Calculated properties

Formula  Space group  Theory  Result
Ba4CoCuO6  C2/m  DFT (PBEsol)  DOS near E<sub>F</sub> (about ±0.4 eV) 0.359 states/eV per atom; spin polarisation near the Fermi level -81.00 %; G<sub>Hill</sub> 34.13 GPa; Hill Young's modulus E<sub>H</sub> 90.13 GPa; Γ-point frequency of the computational cell's topmost phonon branch 628.3 cm⁻¹; largest atomic spin magnetic moment 1.498 μB
Dy<sub>2</sub>Pt<sub>2</sub>BiSb  P-4m2, No. 115  DFT (PBEsol)  DOS near E<sub>F</sub> (about ±0.4 eV) 1.885 states/eV per atom; spin polarisation near the Fermi level -87.79 %; largest atomic spin magnetic moment 4.794 μB; alloy formation enthalpy from the F-43m parent compounds DyPtSb and DyPtBi -9.355 meV per atom
LaEuPd6Au4  Immm  r2SCAN meta-GGA  DOS near E<sub>F</sub> (about ±0.4 eV) 0.973 states/eV per atom; spin polarisation near the Fermi level 58.53 %; G<sub>Hill</sub> 49.57 GPa; Hill Young's modulus E<sub>H</sub> 131.6 GPa; largest atomic spin magnetic moment 6.794 μB; ν<sub>VRH</sub> 0.327
La4PSbBi2  P2/m  HSE06 hybrid DFT  DOS near E<sub>F</sub> (about ±0.4 eV) 0.116 states/eV per atom